DFT results

oxidative addition RhH(PF₃)₃(g) + CH₄(g) → RhH₂(CH₃)(PF₃)₃(g) | transition-state theory with Eckart tunneling on PBE0-D3(BJ)//ωB97X-D3(BJ) (remark: the same calculation in ωB97M-V missed its lab check on rates; may be far slower at low pressure) | log10 of the high-pressure-limit rate constant (cm³ molecule⁻¹ s⁻¹) at 100 °C: -24.5 | log10 of the high-pressure-limit rate constant (cm³ molecule⁻¹ s⁻¹) at 200 °C: -22.0 | log10 of the high-pressure-limit rate constant (cm³ molecule⁻¹ s⁻¹) at 300 °C: -20.4 | log10 of the high-pressure-limit rate constant (cm³ molecule⁻¹ s⁻¹) at 400 °C: -19.2
Co(acac)3(ad) + O(ad) → Co(CH₃C(O)CHC(CH₂)O)(acac)2(ad) + OH(ad) at the cobalt (0001) surface, acac: acetylacetonate | optB88-vdW//rev-vdW-DF2 (remark: this method puts whole depositions too far uphill) | reaction energy for separately adsorbed reactants and products: 0.11 eV
Zn and Si co-doped wurtzite GaN (8.33% and 8.33% of cation sites, respectively), ε = 0% (biaxial), (0001) film, Ga₄₀Zn₄Si₄N₄₈ SQS supercell, collective wurtzite-to-wurtzite inversion via the layered-hexagonal geometry | r²SCAN (remark: the same calculation in r2SCAN+rVV10 missed its lab check; real films switch at far lower fields) | intrinsic coercive field for forward switching, from the steepest slope of the energy path: 44.6 MV/cm | intrinsic Ec from the steepest slope of the path (backward): 44.2 MV/cm
aqueous-phase scission of the silicon–germanium bond in Si(GeH₃)(OH)₂-GeH₃ (a molecular model for SiGe) by HF, 2 added explicit waters, c(etchant) = 1 mol/L, along the associative path | ωB97M-V/C-PCM//B3LYP-D4 (remark: this method missed its lab check; ωB97M-V's barriers for Ge and SiGe are far above those from measured etch rates) | ΔG‡(25 °C, largest rise from reactants or any earlier minimum): 75.4 kJ mol⁻¹ | log10 of the pseudo-first-order Eyring rate constant per bond in s⁻¹ at 25 °C and 1 mol/L etchant: -0.4
aqueous cleavage of the Hf-O bond of Hf(OH)3-OY(OH)2(H2O) (a cluster model of doped or mixed HfO2) by water, hydrolysis in pure water, 3 additional explicit water molecules | ωB97M-V/C-PCM//B3LYP-D4 (remark: this method missed its lab check; the metal has fewer neighbors than in many solids, so may react far more easily than its film; the metal may hold too few waters; ωB97M-V's barriers on metals are below measured ones; forms with a further bridge, which can be much lower, were left out) | ΔG‡(25 °C, largest rise from reactants or any earlier minimum): 41.0 kJ mol⁻¹ | log₁₀(k_TST/s⁻¹) per bond (pure H₂O, 25 °C): 5.6
polar orthorhombic (Pca21) HfO2 with Mg on 6.25% of the cation sites and Nb on 12.5% of the cation sites, stress-free, one quasi-random Hf26Nb4Mg2O64 cell | LDA (remark: not checked against measurements) | average high-frequency dielectric constant ε∞: 5.35
tungsten monocarbide (P-6m2), isotypic with WC, isotropic tensile stress state | GGA-PBEsol (remark: not checked against measurements; in r2SCAN an instability sets in before the peak) | theoretical isotropic tensile strength σth (first peak in true stress): 67.2 GPa | nominal mean linear strain at the stress peak: 16 %
amorphous In-Zn oxide (In:Zn = 1:5), O atom (of a hydroxyl; neighbours Zn at 2.04 Å (which has 4 O), Zn at 2.06 Å (4 O), In at 2.47 Å (6 O); H at 0.989 Å; 0.99 Å from the defect) at interstitial H (charge +1; as a hydroxyl; nearest metals Zn at 2.4 Å, Zn at 2.4 Å, Zn at 2.5 Å, In at 2.7 Å and Zn at 2.7 Å), 1 eV broadening, energy scale calibrated to ZnO's measured peak | r2SCAN with a full core hole (remark: such values missed their lab check; a learned potential made the glass) | O K-edge onset energy (σ = 0.25 Mb): 533.13 eV | intensity-weighted mean energy of the O K-edge absorption (528–548 eV): 539.48 eV | O K-edge XAS peak position (1st of 3 peaks): 535.4 eV | energy of the 2nd of 3 peaks in the O K-edge XANES: 538.7 eV | hν at O K-edge XAS peak 3 of 3: 547.1 eV
amorphous In-Ga oxide (In:Ga = 1:2), O atom (bonded to 3 In and 1 Ga at 2.09 to 2.40 Å), defect-free, quenched sample 7 | r2SCAN with semicore states (remark: such values missed their lab check; a learned potential made the glass) | C_Q (e²qQ/h) of ¹⁷O: 3.71 MHz
uncovered (10-10) face of ZnO in the wurtzite structure, reaction SiH3(NiPr2) → SiH3* + NiPr2* (dissociative adsorption), surface supercell of 1.34 nm² | HSE06-D3(BJ)//r2SCAN+rVV10 (remark: not checked against measurements; charge probably enters the slab's conduction band, so it's sensitive to the k-mesh and method; other bonds change too; the path was followed in a higher electronic state) | product energy referenced to the separated reactants: -0.87 eV
substitutional Sc at a site 2.2 Å below the Rh(111) surface | RPBE on rescaled rev-vdW-DF2 geometries (remark: the same calculation in rev-vdW-DF2 missed its lab check on pure metals) | E_sub (Sc replacing Rh, solid Sc and Rh as references): -2.38 eV | segregation energy relative to the equivalent site 4.3 Å below the surface (negative if this site is favored): -0.51 eV
migration of S atoms through the bulk iridium lattice | RPBE (remark: the same calculation in r2SCAN missed its lab check) | energy difference between substitutional S and the most stable state of S there: 0.00 eV | excess energy of the S_Ir–V_Ir defect complex over the most favorable S state there: 0.80 eV
amorphous InGaZnO_x (In/Ga/Zn molar ratio 1/1/2), In atom (bonded to 5 O at 2.08 to 2.29 Å), pristine structure from quench run 8 | LAK on r2SCAN geometries (remark: such values missed their lab check, which had only other elements; a learned potential made the glass) | ¹¹⁵In nuclear quadrupole coupling constant (C_Q): 239 MHz
CF₂ + bare diamond(100)-(2×1) symmetric-dimer system, non-dissociative adsorption, θ = 0.99 nm⁻² | rev-vdW-DF2//r2SCAN+rVV10 (remark: the same calculation in r2SCAN+rVV10 missed its lab check) | electronic adsorption energy ΔE_ads, exothermic negative: -3.47 eV
(101) surface of α-cristobalite SiO₂ with 4.9 Q³ silanols/nm², band of the torsion of OH bonded to Hf (one mode per cell) at the reacting site before the step Hf-O-H* + Hf(NMe2)4 → Hf-O-Hf(NMe2)3* + HNMe2 (earlier: HfCl4 binds at O-H and loses Cl as HCl, then H2O replaces the grafted group's Cl with OH, releasing HCl (three times)), simulation cell of 1.6 nm² | GGA-PBEsol (remark: not checked against measurements; less sure, as it couples to atoms that were held; rough, from few k-points) | per-cell infrared absorption intensity summed over x and y in the surface plane: 9.2 km/mol
β-trisilicon tetranitride, aluminum-for-silicon substitution next to a silicon-on-nitrogen antisite defect (Al_Si–Si_N), on N bonded to 3 Si at 1.73 Å on average, magnetization 1 μB per cell at charge +1 and 0 μB per cell at charge 0 | DD-r2SCAN (remark: one charge is never the lowest (negative U); the pair isn't bound at some charges) | (+1/0) charge transition level above the VBM: 2.32 eV | (+1/0) charge transition level below the CBM: 4.63 eV
monoclinic hafnium(IV) oxide, aluminum-for-hafnium substitution next to an aluminum-for-hafnium substitution (Al_Hf–Al_Hf), μ_tot(q = -1) = 1 μB, μ_tot(q = -2) = 0 μB, q = -1 in a metastable atomic configuration | r²SCAN (remark: one charge is never the lowest (negative U); such energies were too low in their lab check) | vertical optical emission energy, conduction band to defect, charge -1 before capture: 2.82 eV
rhombohedral moly disulfide, rhodium-for-molybdenum substitution (Rh_Mo), atoms exchanged with reservoirs of the pure elements | HSE06 (remark: a hybrid suits this metal reservoir poorly; not checked against measurements) | defect formation energy E^f for a mid-gap Fermi level: 3.88 eV | favoured charge state with the Fermi energy at the middle of the band gap: -1 e | defect formation energy of the +1 charge state for EF at the valence band edge: 3.64 eV | defect formation energy of the 0 charge state for EF at the valence band edge: 3.93 eV | defect formation energy of the -1 charge state for EF at the valence band edge: 4.53 eV | defect formation energy of the -2 charge state for EF at the valence band edge: 5.68 eV
NbB2 (P6/mmm), Rh on B's site | RPBE on r2SCAN geometries (remark: not checked against measurements) | defect formation energy of dissolved Rh, chemical potentials fixed by bulk Rh and bulk B: 1.69 eV
polar orthorhombic (Pca21) Hf₀.₅Zr₀.₅O₂ with Ce on 12.5% of the cation sites, Hf₁₄Zr₁₄Ce₄O₆₄ SQS supercell, one configuration, matched to the polar phase's (001) plane at 0% biaxial strain, own lowest-energy orientation | HSE06 on r2SCAN+rVV10 geometries (remark: not checked against measurements) | ΔE vs. polar Pca21 film: 0.0 meV per formula unit
amorphous InGaZnO_x (In/Ga/Zn molar ratio 1/3/2), O atom (neighbours Ga at 1.79 Å (which has 4 O), Ga at 1.86 Å (4 O), Ga at 2.02 Å (5 O)), quenched sample no. 6, free of defects, convolved with a 1 eV broadening function, energies calibrated on the observed peak of ZnO | r2SCAN with a full core hole (remark: not checked against measurements; a learned potential made the glass) | O K-edge absorption cross section at the 1st of 2 peaks: 1.44 Mb | cross section at the 2nd of 2 maxima in the O K-edge NEXAFS: 0.71 Mb
isolated In(ads) at step B (triangular microfacet) of Ag(111) | r2SCAN+rVV10 | distance to the nearest Ag atom at the step's foot: 2.85 Å | AIM atomic charge at the step's foot: 0.35 e | magnitude of the Hirshfeld spin moment at the step's foot: 0.00 μ_B
ferroelectric o-phase (Pca21) ZrO₂ (001) layer between two grounded W (110) contacts, 8 cation planes thick, bcc W strained to fit the film, abrupt single-domain model, polarization counted from cubic fluorite, with 1/2 O removed for each outermost cation at its top interface | PBEsol on r2SCAN+rVV10 geometries (remark: not checked against measurements; such voltages were far off in lab checks, mostly with the wrong sign) | internal bias voltage at zero displacement field (top minus bottom electron barrier height): -0.30 V
MoSi2 (I4/mmm), Cd on Si's site | r²SCAN (remark: not checked against measurements; may not be converged with the cell's size) | defect formation energy of dissolved Cd, chemical potentials fixed by bulk Cd and bulk Si: 2.71 eV
indium mononitride, silicon-for-indium substitution (Si_In), defect charge +1, concentration 1e20 cm⁻³, carrier-phonon scattering not included | PBEsol (partly with r2SCAN force constants) + T-matrix and Boltzmann transport (remark: the same calculation in r2SCAN missed its lab check on dopants that give free carriers; the host's gap nearly or wholly closes in this functional) | mean phonon-defect scattering rate at 0.5 THz (mass perturbation only): 0.012 ns⁻¹ | mean phonon-defect scattering rate at 1 THz (mass perturbation only): 0.18 ns⁻¹ | mean phonon-defect scattering rate at 1.5 THz (mass perturbation only): 0.84 ns⁻¹ | mean phonon-defect scattering rate at 2 THz (mass perturbation only): 2.5 ns⁻¹ | mean phonon-defect scattering rate at 3 THz (mass perturbation only): 20 ns⁻¹ | mean phonon-defect scattering rate at 4 THz (mass perturbation only): 50 ns⁻¹
gas-phase silylation Pt(MeCp)(CH3)3 + Si2Cl6 → Pt(SiCl3)(MeCp)(CH3)2 + SiCl3CH3 | r2SCAN-D4//ωB97X-D3(BJ) (remark: not checked against measurements; part of the path wasn't followed, so the barrier may be higher; a far lower saddle may exist) | enthalpy barrier at 298 K with respect to the free reactants on the singlet potential energy surface: 205.8 kJ mol⁻¹
indium gallium oxide (amorphous, 2 In per 1 Ga), In atom (bonded to 6 O; to 7 O without the defect; 2.51 Å from the defect) at an O vacancy (charge +2; the missing O was bonded to 4 In; nearest metals In at 1.8 Å, In at 2.3 Å, In at 2.5 Å, In at 2.8 Å and Ga at 3.5 Å) | HSE06 on r2SCAN geometries (remark: such values missed their lab check, which had only other elements; a learned potential made the glass; includes a lasting rearrangement of the glass) | ¹¹⁵In nuclear quadrupole coupling constant (C_Q): 159 MHz
rutile tin(IV) oxide, manganese-for-tin substitution (Mn_Sn), charge -1, spin 2, about C2h symmetry, nucleus: Sn with 6 O at 2.06 to 2.10 Å, 3.66 Å from the atom with the most spin, mean of 2 alike | PBEsol on HSE06 geometries | site spin magnetisation (Voronoi-cell integration): 0.003 electrons
clean Au(111) surface, Cl atom (in Cl4Mo; bonded to Mo; Cl-Mo 2.31 Å) of the adsorbed product of the step MoCl5 → MoCl4* + Cl*, 0.86 nm⁻² coverage | RPBE ΔSCF on r2SCAN+rVV10 geometries (remark: not checked against measurements; the real surface's full reconstruction is left out; the product may have lower forms) | Cl 2p3/2 binding energy shift relative to Cl bonded to H in gas-phase HCl (work function of the adsorbate-free surface added): -4.54 eV
reaction TiCpCl3* → TiCpCl2* + Cl* on Al-terminated γ-TiAl(110) precovered with 6.6 H per nm², A = 1.37 nm² | RPBE//rev-vdW-DF2 (remark: the layer rearranges into a lower form than its reference; counts from the reactant's rearranged layer; the top may be too high, as its layer is in a higher form than the reactant's) | activation energy from the adsorbed reactant: 0.14 eV
ferroelectric o-phase (Pca21) Hf₀.₅Zr₀.₅O₂ (001) layer between two grounded Mo (110) contacts, 8 cation planes thick, ordered alloy, bcc Mo strained to fit the film, abrupt single-domain model, polarization counted from cubic fluorite, with Pt in place of the metal of the electrode's first plane at its top interface, at the top electrode | LDA on r2SCAN+rVV10 geometries (remark: the same calculation in r2SCAN+rVV10 missed its lab check; an electrode reconstructed; includes any change in the interface's bonding) | change in electron Schottky barrier height on polarization reversal (P away from minus toward the electrode): -0.92 eV
gallium mononitride, calcium-for-gallium substitution next to an iron-for-gallium substitution (Ca_Ga–Fe_Ga), charge +1, spin 5/2, about Cs symmetry, nucleus: Fe with 4 N at 1.83 to 1.94 Å, part of the defect and with the most spin | PBEsol on HSE06 geometries (remark: transition-metal guests' couplings missed their lab check; the ground state is unsure; not a gapped ground state in this method; the orbital term is left out, and may be large) | isotropic hyperfine constant a of iron-57: -8.63 MHz | anisotropic ⁵⁷Fe hyperfine coupling constant b (A∥ = a + 2b): -1.46 MHz